Computed values

r2SCAN+rVV10 predicts that one Mo atom on free-standing monolayer 1H-MoTe2 with one Mo vacancy (most stable binding configuration) has a magnitude of z relative to the sheet midplane of 0.00 angstrom, a Bader charge of Mo of 0.69 e, a local magnetic moment on the Mo atom from Hirshfeld partitioning of 0.00 μ_B, a net spin magnetization of 0 μ_B and a closest Mo–Te distance of 2.72 angstrom.

ωB97M-V//ωB97X-D3(BJ) gives the gas-phase reaction MoCl5 + Si(OH)2(OSiH3)2 → Mo(OSi(OH)(OSiH3)2)Cl4 + HCl (second reactant: a molecular model of a geminal silanol; surface modeled: silica) a transmission coefficient κ (Eckart tunneling, highest TS, 100 °C) of 1, a transmission coefficient κ (Eckart tunneling, highest TS, 200 °C) of 1, a transmission coefficient κ (Eckart tunneling, highest TS, 300 °C) of 1 and a transmission coefficient κ (Eckart tunneling, highest TS, 400 °C) of 1.

HSE predicts that an O atom (bonded to 1 H at 1.00 Å and 3 Hf at 2.14 to 2.34 Å; bonded to the added H; 4.2 Å into the amorphous HfO2 from the interface) at interstitial H (charge +1; 4.7 Å into the amorphous HfO2 from the interface) in a stack of a-HfO2/a-Al2O3 stack (remark: one small model of the interface) has an oxygen partial atomic charge (IAO scheme, ground state) of -0.76 e.

r²SCAN predicts that V_OH defect (one H inside an O vacancy) in a-In-Ga-Zn-O with In:Ga:Zn = 2:1:1 (H bound to Zn/In at 1.65/2.04 Å, q = +1, no O closer to H than the one at 2.78 Å) (remark: a learned potential made the glass; this method's wavenumbers just missed their lab check) has a frequency of the highest harmonic H mode of 1497 1/cm and a Bader charge of H of -0.46 e.